Calculated properties

| Formula | Space group | Method | Result |
|---|---|---|---|
| SrRhF₆ | R3̄, No. 148 | r2SCAN meta-GGA | mean Bader charge (Sr) 1.77 e; mean Bader charge (Rh) 2.04 e; mean Bader charge (F) -0.64 e |
| Y₆RuCl₁₀ | P1̄, No. 2 | r²SCAN+rVV10 | field gradient Vzz (Ru) -22.2 ×10²¹ V/m²; field gradient's asymmetry (Ru) 0.15; quadrupole coupling size (Ru) 247 MHz; highest NQR line (Ru) 73.7 MHz |
| Hf₂TiTaN | P4/mmm, No. 123 | r2SCAN meta-GGA | nearest neighbours (Ti–N) 2.05 Å; nearest neighbours (Hf–N) 2.24 Å; nearest neighbours (Hf–Ta) 3.04 Å |
| HfTe6Cl6 | Pbcm | HSE06 hybrid DFT | theoretical least direct gap 1.90 eV; theoretical band gap with spin-orbit coupling 1.73 eV; theoretical least direct gap with spin-orbit coupling 1.78 eV |
| Tl₃PaF₈ | Pm3̄m, No. 221 | r2SCAN meta-GGA | electrons per atom (filled shells, Pa 5f) 1.3; band centre from the valence band top (filled shells, Pa 5f) -2.71 eV; electrons per atom (filled shells, F 2p) 5.5; band centre from the valence band top (filled shells, F 2p) -2.67 eV |
| VRu₂Ir₆ | C2/m, No. 12 | r2SCAN meta-GGA | plasma frequency 5.41 eV; rms Fermi velocity 4.08 ×10⁵ m/s; resistivity times mean free path 7.63 ×10⁻¹⁶ Ω m²; lowest plasma frequency 5.09 eV; highest plasma frequency 5.60 eV; resistivity times mean free path along best axis 7.17 ×10⁻¹⁶ Ω m² |
| LiCdInF₆ | P4₂nm, No. 102 | r2SCAN meta-GGA | mean Bader charge (Li) 0.93 e; mean Bader charge (Cd) 1.52 e; mean Bader charge (In) 2.20 e; mean Bader charge (F) -0.77 e |
| La₂Ce₂O₇ | Fd3̄m, No. 227 | r2SCAN meta-GGA | energy above hull 15 meV/atom; cohesive energy 6.93 eV/atom; density 6.36 g/cm³ |
| GeBSe₄ | I4₁/a, No. 88 | r²SCAN+rVV10 | states at the Fermi level 0.39 per eV per atom |
| Na2S | Pnma | r2SCAN meta-GGA | mean Bader charge (Na) 0.83 e; mean Bader charge (S) -1.66 e |
| SbAs₃ | R3m, No. 160 | r²SCAN+rVV10 | permittivity at 633 nm (ε1) 8.0; permittivity at 633 nm (ε2) 31 |
| ZnF3 | Pm-3m | r2SCAN meta-GGA | wavelength (dip in reflectance) 430 nm; reflectance (dip in reflectance) 77 % |
| ZrFePt₂ | P4/mmm, No. 123 | r2SCAN meta-GGA | magnetic moment 0.52 μB/atom |
| NaAgRhF₆ | P4₂nm, No. 102 | r2SCAN meta-GGA | states at the Fermi level 0.34 per eV per atom |
| Lu₅Ge₃ | P6₃/mcm, No. 193 | r2SCAN meta-GGA | field gradient Vzz (Ge) 7.16 ×10²¹ V/m²; field gradient's asymmetry (Ge) 0.18; quadrupole coupling size (Ge) 33.9 MHz; highest NQR line (Ge) 5.64 MHz |
| Dy₂CuB₈O₁₆ | P2₁/c, No. 14 | r²SCAN+U | site moments without 4f moments (Cu) 0.74 μB |